Simulation summary

Compound, System, Theory, Theoretical minimum direct band gap [eV], measured
CsCl-type RbBr, under uniaxial strain of +0.75% in the [110] direction, GW (G₀W₀@PBE), 6.634, "unstrained RbBr (rocksalt, Fm-3m): band gap = 7.4 eV"